DFT results

InGaZnO4 in a low-density amorphous state at 5.24 g/cm³, In atom (bonded to 5 O; to 6 O without the defect; 2.05 Å from the defect) at an O vacancy (charge +2; the missing O was bonded to 2 In and 2 Zn; nearest metals In at 2.0 Å, Zn at 2.2 Å, Zn at 2.3 Å, Ga at 3.4 Å and Ga at 3.8 Å) / r2SCAN (remark: such values missed their lab check, which had only other elements; a learned potential made the glass; includes a lasting rearrangement of the glass) / nuclear quadrupole interaction constant C_Q(¹¹⁵In) 313 MHz / quadrupolar asymmetry parameter ηQ 0.61